Calculated properties

Task: estimate the r2SCAN result for a-Si-C-H (21 at.% C and 20 at.% H, balance Si, ρ = 2.345 g/cm³) (remark: a learned potential made the glass).
Answer: static dielectric constant ε$_{0}$ 14.2

Q: What does r2SCAN give for amorphous Sn56Zn38Zr6 oxide (remark: a learned potential made the glass)?
A: The static dielectric constant ε$_{0}$ is 16.1.

Q: What does r2SCAN give for amorphous Hf55Al45 oxynitride with 34% N (remark: a learned potential made the glass)?
A: The static dielectric constant ε$_{0}$ is 17.0.

Q: What does r2SCAN give for amorphous Hf56Si27Al17 oxynitride with 6% N (remark: a learned potential made the glass)?
A: The static dielectric constant ε$_{0}$ is 12.6.

Task: estimate the r2SCAN result for a-Zr$_{0.6}$La$_{0.4}$O$_{1.8}$ (remark: a learned potential made the glass).
Answer: static dielectric constant ε$_{0}$ 24.8

Task: estimate the r2SCAN result for amorphous silicon zirconium oxynitride (Zr/(Si+Zr) = 0.07, N/(N+O) = 0.45) (remark: a learned potential made the glass).
Answer: static dielectric constant ε$_{0}$ 7.08

Task: estimate the r2SCAN result for In-Si-Sn-O glass (cation ratio In:Si:Sn = 75:19:6) (remark: a learned potential made the glass).
Answer: static dielectric constant ε$_{0}$ 15.0

Q: What does r2SCAN give for a-B$_{0.45}$Si$_{0.3}$Zr$_{0.25}$O$_{1.77}$ (remark: a learned potential made the glass)?
A: The static dielectric constant ε$_{0}$ is 6.99.

Task: estimate the r2SCAN result for amorphous Ge34S41Se25 (remark: a learned potential made the glass).
Answer: static dielectric constant ε$_{0}$ 6.52

Q: What does r2SCAN give for a-Si$_{0.85}$Ca$_{0.15}$O$_{1.85}$ (remark: a learned potential made the glass)?
A: The static dielectric constant ε$_{0}$ is 5.21.

Task: estimate the r2SCAN result for a-Hf$_{0.57}$La$_{0.23}$Sr$_{0.11}$Si$_{0.09}$O$_{1.78}$ (remark: a learned potential made the glass).
Answer: static dielectric constant ε$_{0}$ 18.3

Q: What does r2SCAN give for a-Al$_{0.79}$Zn$_{0.21}$O$_{1.4}$ (remark: a learned potential made the glass)?
A: The static dielectric constant ε$_{0}$ is 9.19.

Q: What does r2SCAN give for a-In$_{0.67}$Zn$_{0.21}$Sn$_{0.12}$O$_{x}$ (remark: a learned potential made the glass)?
A: The static dielectric constant ε$_{0}$ is 15.6.

Task: estimate the r2SCAN result for amorphous silicon oxynitride (N/(N+O) = 0.32) (remark: a learned potential made the glass).
Answer: static dielectric constant ε$_{0}$ 5.41

Task: estimate the r2SCAN result for a-Hf$_{0.65}$Ta$_{0.35}$O$_{2.17}$ (remark: a learned potential made the glass).
Answer: static dielectric constant ε$_{0}$ 18.9

Task: estimate the r2SCAN result for a-Si$_{0.5}$Al$_{0.3}$Ge$_{0.2}$O$_{1.85}$ (remark: a learned potential made the glass).
Answer: static dielectric constant ε$_{0}$ 5.47